DFT (LDA) run on Tl2SBr5Cl in I4mm (remark: doubtful: the cell and its end members may not have kept one structure) finished: enthalpy of mixing ΔH_mix from the Fm3̄m end members Tl₂SCl₆ and Tl₂SBr₆ = 2.516 meV/atom